Computed values

hexagonal YCo3Ni2 [P6/mmm] by r²SCAN => E_f -0.15 eV/atom
tetragonal Pt4SeS3 [P-4m2] by r2SCAN+rVV10 => E_f -0.46 eV/atom
trigonal Zr16In8CN7 [P-3m1], NSP calculation by r²SCAN => E_f -1.18 eV/atom
orthorhombic ZnGaAsS [Pmm2] by HSE06+D3 => E_f -0.58 eV/atom
tetragonal Zr2B [I4/mcm] by r²SCAN => E_f -0.32 eV/atom
tetragonal Nb5Se4 [I4/m] by r²SCAN => E_f -0.80 eV/atom
tetragonal Zr4MnBi2 [I4/mcm] by r²SCAN => E_f -0.41 eV/atom
monoclinic SrMn4O8 [P2_1/c] by r²SCAN => E_f -2.29 eV/atom
orthorhombic CrFe2AlB4 [Pmmm] by r²SCAN => E_f -0.30 eV/atom
tetragonal BaCo2Nb2O8 [I4_1/acd] by r2SCAN+U => E_f -2.54 eV/atom
tetragonal MgHgZn2S4 [I-42m] by HSE => E_f -0.93 eV/atom
monoclinic Nd2OsSi2 [C2/m] by r²SCAN => E_f -0.75 eV/atom
cubic Ba2NiUO6 [Fm-3m] by r²SCAN => E_f -2.95 eV/atom
hexagonal Mn4SbAs3 [P-6m2] by r²SCAN => E_f -0.37 eV/atom
Ag8Ga7AlO16 [P1] by r2SCANh => E_f -1.45 eV/atom
cubic TiTc2Sb [Fm-3m] by GGA-PBEsol => E_f -0.36 eV/atom